rev-vdW-DF2 run on PH₃ adsorbed on the Ru (0001) facet (remark: this method missed its lab check; some starts fell apart, so it may be short-lived) finished: surface binding energy of the adsorbate, Eb (negative if bound) = -1.64 eV
non-spin-polarized r²SCAN+rVV10//rev-vdW-DF2 run on the reaction C2H5* + O* → C2H4* + OH* on W(110) (remark: the same calculation in rev-vdW-DF2 missed its lab check; these minima needn't be the lowest) finished: forward energy barrier measured from the nearest reactant-side minimum along the reaction path = 1.395 eV, reverse activation energy relative to the adjacent product-side local minimum = 0.498 eV
LC-ωPBE-D3(BJ)/SMD//B3LYP-D4 run on the aqueous cleavage of the Si-N bond of Si(NH2)3-NH2 (a cluster model of silicon nitride) by HF with H3O⁺, 3 further explicit waters, etchant at 1 mol/L, its parts already together, associative path (remark: this method missed its lab check; the change with temperature is unreliable; ωB97M-V's Si-N barriers are far below those from measured etch rates) finished: base-10 logarithm of the per-bond Eyring rate in s⁻¹ at 80 °C and a pre-associated etchant concentration of 1 mol L⁻¹ = 7.9
LAK on r²SCAN geometries run on amorphous ternary oxide containing indium and zinc in a mole ratio of 5 to 1, O atom (bonded to 4 In; 3.81 Å from the defect) at interstitial H (charge -1; as a hydroxyl; nearest metals In at 2.7 Å, In at 2.8 Å, In at 2.8 Å, In at 2.8 Å and In at 2.9 Å) (remark: such values missed their lab check; a learned potential made the glass; metals trap two of the electrons, and in HSE06 such forms are almost never as stable as charge +1; includes a lasting rearrangement of the glass) finished: ¹⁷O quadrupolar coupling constant C_Q = -1.80 MHz